adsorbed Mg_4 cluster on the clean (001) surface of C54-type TiSi2, lowest-energy 2D structure, lying flat by r2SCAN+rVV10 (remark: the thin slab distorts; the surface is metastable, as it has a lower form) → shortest intracluster Mg–Mg distance 2.93 Å, nearest-neighbor distance to a surface Si atom 2.64 Å, Bader charge transfer from the cluster to the support (positive when the cluster loses electrons) 3.74 e, Σm_Hirshfeld over the cluster atoms (spin only) 0.0 μ_B, adhesion energy from a single-point free-cluster reference at the supported geometry (positive if bound) 6.22 eV